Formula & Symmetry & System & Theory & Remark & Electron effective mass m* [m0] & observed \\
\hline
ilmenite-type lithium tantalate & - & - & DFT-LDA & - & 2.72 & - \\
rhombohedral In6 O12 W1 & R-3 & +1.5% biaxial strain in the (0001) plane & DFT-LDA & - & 0.24 & - \\
Y2SSe2 & P-6m2 & on the lattice of La2SSe2 & DFT (PBE) & - & 0.98 & - \\
monoclinic O5 Sb1 Ta1 & Pm & - & DFT (PBEsol) & - & 0.48 & - \\
rutile titania & P4$_{2}$/mnm & -1.5% biaxial strain in the (001) plane & GFN1-xTB (tight binding) & - & 1.10 & unstrained TiO2 (anatase, I41/amd): electron mass 1 m_e (single crystal) \\
cubic zirconium(IV) nitride (Zr$_{3}$N$_{4}$) & I-43d & - & DFT (PBE) & - & 0.59 & - \\
monoclinic ordered Hg$_{0.375}$Zn$_{0.625}$S & Pm & +2% uniaxial strain along [010] & DFT-LDA & - & 0.11 & - \\
tetragonal ordered CdSe$_{0.2}$Te$_{0.8}$ & I-4 & +1.5% uniaxial strain along [110] & DFT (PBEsol) & - & 0.05 & - \\
LuGaO3 & P63/mmc & on the lattice of LuAlO3 & DFT (PBE) & - & 0.33 & - \\
cubic lead zirconium oxide (PbZrO$_{3}$) & Pm-3m & on the lattice of PbTiO3 & r2SCAN meta-GGA & - & 0.26 & - \\
rock-salt NaBr & Fm-3m & - & DFT (PBEsol) & - & 0.31 & - \\
alpha-cristobalite silicon dioxide & P4$_{1}$2$_{1}$2 & +3.38% shear strain between [110] and [001] & DFT (PBEsol) & - & 0.54 & SiO2 (amorphous): electron mass 0.5 m_e (film, tunnelling effective mass, thermally grown thin oxide, Fowler-Nordheim tunnelling) \\
rhombohedral Al2 Mg1 O6 Sn1 & R32 & at 12 GPa & DFT-LDA & - & 0.36 & - \\
rhombohedral Al1 Ga1 Lu2 O6 & R3 & - & DFT (PBEsol) & - & 0.35 & - \\
orthorhombic Ge1 O7 Sc2 Ti1 & Cmc2$_{1}$ & - & DFT (PBE) & - & 2.42 & - \\
triclinic As4 Ge1 O1 Se1 Si3 & P1 & - & mBJ & - & 0.49 & - \\
rhombohedral Bi2 Fe1 O6 Sc1 & R3 & +1% biaxial strain in the (0001) plane & DFT (PBEsol) & not the ground state; doubtful & 3.56 & - \\
HfZr3S8 & Amm2 & - & r2SCAN meta-GGA & - & 0.24 & - \\
M'-type yttrium tantalate & - & - & DFT (PBEsol) & - & 1.68 & - \\
Sc2 Se1 Te2 & - & nanosheet, +1% uniaxial strain in its plane, at right angles to a shortest lattice vector & DFT (PBE) & doubtful & 0.56 & - \\
trigonal lanthanum yttrium oxide (LaYO$_{3}$) & P-3m1 & +1.6% biaxial strain in the (0001) plane & DFT-LDA & - & 1.04 & - \\
rhombohedral Bi2 Mn1 S4 & R-3m & - & optB88-vdW & - & 0.23 & - \\
monoclinic Al1 As1 In2 P2 & Cm & - & DFT (PBEsol) & - & 0.08 & - \\
rhombohedral Al1 Ga1 Hg1 O4 & R3m & - & DFT (PBEsol) & - & 0.18 & - \\